{"formula": "β-Si3N4(0001) with 6.0 Si-H and 6.0 NH per nm²", "case": "recoil ejection of H from the surface, kick along the outward normal to the H atom, which has 1 H-Si bond to the surface and is outermost, 1.50 nm² cell at 0 K, one trajectory after a recoil of 4.375 eV", "xc": "r2SCAN molecular dynamics", "local magnetic moment in the atomic spheres of the H at 1.94 fs [Bohr magnetons]": 0.00, "local magnetic moment in the atomic spheres of the H at 4.3 fs [Bohr magnetons]": 0.00, "local magnetic moment in the atomic spheres of the H at 7.55 fs [Bohr magnetons]": 0.26, "local magnetic moment in the atomic spheres of the H at 11.97 fs [Bohr magnetons]": 0.32, "local magnetic moment in the atomic spheres of the H at 17.65 fs [Bohr magnetons]": 0.35}
{"formula": "slab of Si0.5Ge0.5(100)-(2×1) with one H at each end of every surface dimer", "case": "recoil ejection of H from the surface, outermost H atom with 1 H-Ge bond to the surface, 3.324 eV recoil along the outward surface normal, 1.22 nm² cell, 0 K, single trajectory", "xc": "r2SCAN molecular dynamics", "local magnetic moment in the atomic spheres of the H at 2.26 fs [Bohr magnetons]": 0.00, "local magnetic moment in the atomic spheres of the H at 5.23 fs [Bohr magnetons]": 0.00, "local magnetic moment in the atomic spheres of the H at 9.63 fs [Bohr magnetons]": 0.32, "local magnetic moment in the atomic spheres of the H at 15.85 fs [Bohr magnetons]": 0.36}